Compound & Symmetry & Functional & Absorption of a small sphere in water (400 to 700 nm) [μm²/μm³] & Absorption of a small sphere in water (700 to 1350 nm) [μm²/μm³] \\
\hline
TiTaCAs & P-3m1 & r²SCAN & 13 & 5.0 \\